Calculated properties

ScHfSb [I4/mmm, #139] | r2SCAN | net transport spin polarization along the majority-spin direction: 0.00 % | lowest Drude plasma frequency in any crystal direction: 2.83 eV | free-carrier plasma frequency along the direction where it is highest: 3.72 eV | ρλ: 15.0 10⁻¹⁶ Ω m² | resistivity times electron mean free path along the axis where the product is smallest: 13.2 10⁻¹⁶ Ω m² | ρλ along the worst axis: 20.8 10⁻¹⁶ Ω m²
CoGa3 [P42/mnm] | r2SCAN | net transport spin polarization along the majority-spin direction: 0.00 % | lowest Drude plasma frequency in any crystal direction: 2.50 eV | free-carrier plasma frequency along the direction where it is highest: 2.60 eV | ρλ: 34.4 10⁻¹⁶ Ω m² | resistivity times electron mean free path along the axis where the product is smallest: 31.2 10⁻¹⁶ Ω m² | ρλ along the worst axis: 36.3 10⁻¹⁶ Ω m²